Formula	Symmetry	Case	Method	Remark	Result
gas-phase dissociative electron attachment e⁻ + HfCp(NMe2)3 → HfCp(NMe2)2 + NMe2⁻	-	-	r2SCAN-D4//ωB97X-D3(BJ)	not checked against measurements	thermodynamic energy threshold E_thr at 0 K 3.25 eV
beta-Si3N4	P63/m	Ge substitutional on N, charge -2, spin 1/2, on the N site with 3 Si at a mean 1.74 Å, about Cs symmetry, nucleus: N with 3 Si at 1.67 to 1.83 Å, 1.83 Å from the atom with the most spin, mean of 2 alike	HSE06 hybrid DFT	this charge is never the stable one	¹⁴N A-tensor eigenvalue of smallest magnitude 61.8 MHz; nitrogen-14 hyperfine interaction tensor eigenvalue with the middle absolute value 62.2 MHz; ¹⁴N HFC tensor principal value of greatest magnitude 73.2 MHz; core contribution to A_iso(¹⁴N) -2.40 MHz
the reaction CH3NCH2* → CH3NCH* + H* on Si-terminated hexagonal MoSi2(10-11)	-	-	rev-vdW-DF2	-	length of the breaking C-H bond in the transition state 1.43 Å; magnitude of the TS imaginary frequency with the slab atoms held fixed 594 1/cm; total net Bader charge of the adsorbed species in the TS geometry -1.36 e; ΔE_ZPE‡ for the forward reaction -0.14 eV
a-SiO2 slab with 4.1 surface OH per nm²	-	(2,4-dimethylpentadienyl)(ethylcyclopentadienyl)ruthenium adsorbed on a full inhibitor layer of bis(dimethylamino)dimethylsilane (bound by SiMe2(NMe2)2 + H* → SiC4H12N* + C2H7N; 2.1 per nm²), less one molecule per cell,, 1.45 nm² cell	transition-state theory on optB88-vdW//r2SCAN+rVV10	not checked against measurements; one patch of a glass that a learned potential made; the reference layer relaxed to a lower form; the slab has a lower form; with estimated vibrations	kB T² d ln k_des/dT for molecular desorption at 250 °C 1.08 eV; log10 of the molecular desorption rate constant in s⁻¹ at 150 °C 6.0; log10 of the molecular desorption rate constant in s⁻¹ at 250 °C 8.5; log10 of the molecular desorption rate constant in s⁻¹ at 350 °C 10.2
a-Ga2O3	-	O atom (bonded to 3 Ga; 3.47 Å from the defect) at interstitial H (charge +1; as a hydroxyl; nearest metals Ga at 2.4 Å, Ga at 2.5 Å, Ga at 2.7 Å, Ga at 3.1 Å and Ga at 3.3 Å)	r2SCAN meta-GGA	such values missed their lab check; a learned potential made the glass; includes a lasting rearrangement of the glass	NQCC C_Q for ¹⁷O 6.96 MHz; ηQ 0.25
attack of NH3(aq) that breaks the Si–N bond of Si(NH2)2F-NHSiH3 (a cluster representing silicon nitride)	-	3 further explicit waters, etchant at 1 mol/L, associative path	DLPNO-CCSD(T)/CBS//B3LYP-D4 plus ωB97M-V/SMD solvation	this method missed its lab check; the vibrations don't confirm a saddle	ΔG_TS1 referenced to the separate reactants (Si–O bond making and H transfer, T = 25 °C) 52.3 kJ mol⁻¹
bare TiN(100) surface	-	reaction SiH3(nBu) → SiH2(nBu)* + H* (SiH3(nBu) = butylsilane), 1.16 nm² cell	r2SCAN+rVV10	not checked against measurements	ΔEr for forming the adsorbed products from the non-interacting reactants -0.65 eV
gaseous Zn(hmds)2	-	hmds: bis(trimethylsilyl)amido	PBE0-D3(BJ)	-	distance from the central Zn to the ligand N atom 1.811 Å; IAO partial charge of the central Zn atom 1.37 e; central-atom Zn charge from Bader charge analysis 1.10 e
O vacancy with added H near the interface of SiO2 on Si(001) (model 2)	-	0.8 Å into the Si from interface 1	HSE06 hybrid DFT	one site in one model; shallow levels aren't counted; the passivant doesn't stay bonded at the defect; includes a wider rearrangement of the stack	stable defect charge at EF − EV = 0, with EV that of Si 1 e; charge state of lowest formation energy at the Si conduction band minimum -1 e
CH3CHC on Si-terminated TaSi2(10-12)	-	-	RPBE//rev-vdW-DF2	the same calculation in rev-vdW-DF2 missed its lab check	ΔEf [CH4(g)/H2(g) reference] 3.31 eV
first transition state in the aqueous cleavage of the Si-O bond of Si(OH)-O at a corner of the cage Si4O6, whose other corners bear H (a cluster model of SiO2) by acid hydrolysis with H3O⁺	-	3 further explicit waters, etchant at 1 mol/L, associative path; at this point: Si-O forms	ωB97M-V/SMD//B3LYP-D4	-	Wiberg bond index of the Si–O bond to the leaving group 0.67; intrinsic atomic orbital (IAO) charge on the Si center 1.91 e; IAO partial charge of the leaving oxygen atom -1.00 e; forming-bond Si–O Wiberg index 0.15
titanium silicide TiSi2	Fddd	diffusion of interstitial N, with a the shortest axis and c the longest, in the fastest direction, along [010], under 1 bar each of NH3 and H2, as if the solution stayed dilute and no compound formed	RPBE + harmonic transition-state theory on rescaled r2SCAN geometries and vibrations	not checked against measurements	log₁₀ of the permeability Φ (atoms m⁻¹ s⁻¹) at 100 °C -8.6; log₁₀ of the permeability Φ (atoms m⁻¹ s⁻¹) at 400 °C 5.8; log₁₀ of the permeability Φ (atoms m⁻¹ s⁻¹) at 800 °C 12.6